{"formula": "zinc-blende GaP", "sg": "F-43m", "case": "As substituting for P, 1 in 16", "xc": "DFT-PBE", "substitution energy [eV]": 0.20}
{"formula": "ZrSnO₄", "sg": "P-3m1, no. 164", "case": "chlorine dopant on an oxygen site (ClO) (next to 3 Sn), site fraction 1/16", "xc": "r2SCAN+rVV10", "remark": "doubtful: it includes the strain energy of another functional's geometry", "substitution energy [eV]": 2.52}